DFT results

When In6Se5S (space group No. 8) is calculated with PBE+D3(BJ), the volume is 28.5 Å^3/atom.

When the (010) facet of ordered Ge0.25Si0.75 (space group No. 26) (6.7 Å film with H-terminated surfaces) is calculated with r2SCAN, the VBM depth below vacuum is 4.75 eV.

We ran HSE06@PBE on the (11-20) facet of NaBiF4 (space group No. 166) (film thickness 6.0 Å) and found that its computed bandgap energy is 5.19 eV.

We ran PBEsol on the (101) facet of alpha-Pt2Si (film thickness 9.9 Å) and found that its average DOS within approximately ±0.2 eV of the Fermi level is 0.307 states/eV per atom.

We ran PBE on the (110) facet of AuInSn2 (space group No. 123) (film thickness 4.8 Å) (remark: doubtful) and found that its average DOS within approximately ±0.2 eV of the Fermi level is 0.499 states/eV per atom.

When PbSiC2 (space group No. 160) (-1% biaxial strain in the (0001) plane, indexed on the ordered cell) is calculated with PBE, the cell length a is 3.384 Å and the unit-cell parameter c is 17.07 Å.

We ran MS2 on ordered Hf0.5Ti0.5O2 (space group No. 88) (remark: doubtful: it includes the strain energy of another functional's geometry) and found that its ΔH_mix relative to HfO2 (P42/nmc) and TiO2 (P42/nmc) is -60.78 meV/atom.

When the (100) facet of SrRu2As2 (space group No. 139) (film thickness 8.3 Å) is calculated with r2SCAN+SOC (remark: doubtful: it includes the strain energy of another functional's geometry), the specific surface energy is 1.50 J/m^2.

When alpha-FeF3 (+1.5% biaxial strain in the (0001) plane) is calculated with PBE, the cell length a is 5.500 Å and the unit-cell parameter c is 13.42 Å. In the lab, unstrained FeF3 (DO12, R-3c) shows a = 5.23, c = 13.38 Å.

We ran PW91 on Zn6SeTe5 (space group C2) and found that its electron band mass is 0.09 m₀.

We ran r2SCAN+D3(BJ) on a two-dimensional crystal of SnCuO2 (space group No. 99) (2 layers thick) and found that its average DOS within approximately ±0.2 eV of the Fermi level is 0.216 states/eV per atom.

We ran PBEsol on the (100) facet of MnCoB2 (space group No. 31) (film thickness 4.5 Å) and found that its vacuum work function is 5.12 eV.

When the neutral tin self-interstitial in Ag9In2Sn (space group No. 10) (vs. pure elements, 24 atoms/cell) is calculated with PET-OMAD-S (machine-learned potential), the defect formation energy is 2.39 eV.

When the (10-10) facet of Sc2GaN3 (space group No. 164) (film thickness 10.8 Å) is calculated with PBE, the computed minimum direct energy gap is 1.280 eV.

When InGaAlP3 (space group P3m1) is calculated with WC, the computed minimum direct energy gap is 1.099 eV.

We ran LAK on the (001) facet of α-cristobalite GeO2 (film thickness 7.3 Å) (remark: doubtful: it includes the strain energy of another functional's geometry) and found that its specific surface energy is 1.68 J/m^2.